First-principles data

Task: estimate the MACE-MPA-0 (machine-learned potential) result for CrCo₇Rh [Imm2, orthorhombic].
Answer: polycrystalline transverse sound velocity 3.459 km s⁻¹ and Debye temperature from elastic wave velocities 509.8 K

Q: What does SevenNet-l3i5 (machine-learned potential) give for ordered Nb₄B₂SnSe₀.₅S₀.₅ [Imm2, orthorhombic]?
A: The polycrystalline transverse sound velocity is 2.495 km s⁻¹ and the Debye temperature from elastic wave velocities is 331.5 K.

Task: estimate the PET-OMat-S (machine-learned potential) result for ordered VMoSi₃.₅Ge₀.₅ [Cm, monoclinic].
Answer: polycrystalline transverse sound velocity 4.879 km s⁻¹ and Debye temperature from elastic wave velocities 673.8 K

Task: estimate the PBEsol result for HfZrCoSi₂ [I4̄m2, tetragonal].
Answer: polycrystalline transverse sound velocity 2.197 km s⁻¹ and Debye temperature from elastic wave velocities 292.0 K

Q: What does PET-OMAD-S (machine-learned potential) give for ordered PbTe₀.₁S₀.₁Se₀.₈ [P1̄, triclinic]?
A: The polycrystalline transverse sound velocity is 1.609 km s⁻¹ and the Debye temperature from elastic wave velocities is 174.9 K.

Task: estimate the r²SCAN result for RbAgAu₂Se₂ [C2/m, monoclinic].
Answer: polycrystalline transverse sound velocity 1.008 km s⁻¹ and Debye temperature from elastic wave velocities 107.7 K

Task: estimate the PET-MAD-S 1.6 (machine-learned potential) result for Sr₃Pd₆Sn₃AsP₂ [Fmm2, orthorhombic].
Answer: polycrystalline transverse sound velocity 1.927 km s⁻¹ and Debye temperature from elastic wave velocities 232.9 K

Task: estimate the BEEF-vdW result for Ba₄S₃O [P4̄3m, cubic].
Answer: polycrystalline transverse sound velocity 1.179 km s⁻¹ and Debye temperature from elastic wave velocities 117.6 K

Q: What does PET-OMAD-S (machine-learned potential) give for Cs₅AuAsP [R3m, rhombohedral]?
A: The polycrystalline transverse sound velocity is 1.114 km s⁻¹ and the Debye temperature from elastic wave velocities is 111.8 K.

Task: estimate the HSE06 result for LaPtAu3 [Imm2].
Answer: polycrystalline transverse sound velocity 0.971 km s⁻¹ and Debye temperature from elastic wave velocities 119.0 K

Q: What does r²SCAN give for Ca₃PBr₂Cl [P4/mmm, tetragonal]?
A: The polycrystalline transverse sound velocity is 3.078 km s⁻¹ and the Debye temperature from elastic wave velocities is 333.8 K.

Task: estimate the PET-OMat-S (machine-learned potential) result for La2YMn4Sn4 [Immm] (remark: not the ground state).
Answer: polycrystalline transverse sound velocity 2.146 km s⁻¹ and Debye temperature from elastic wave velocities 248.2 K

Task: estimate the PET-OMat-S (machine-learned potential) result for Fe₄Pt₄Pd₂Mn₅Ni [P2/m, monoclinic] (remark: not the ground state).
Answer: polycrystalline transverse sound velocity 2.497 km s⁻¹ and Debye temperature from elastic wave velocities 346.6 K

Task: estimate the PBEsol result for Ca2PdPt5Al4 [Cmmm].
Answer: polycrystalline transverse sound velocity 2.734 km s⁻¹ and Debye temperature from elastic wave velocities 349.7 K

Q: What does Stillinger-Weber (force field) give for CdHg5S2Se4 [P1]?
A: The polycrystalline transverse sound velocity is 1.713 km s⁻¹ and the Debye temperature from elastic wave velocities is 190.4 K.

Task: estimate the PET-MAD-S 1.6 (machine-learned potential) result for Y4P2TeSe [C2/m].
Answer: polycrystalline transverse sound velocity 2.864 km s⁻¹ and Debye temperature from elastic wave velocities 322.7 K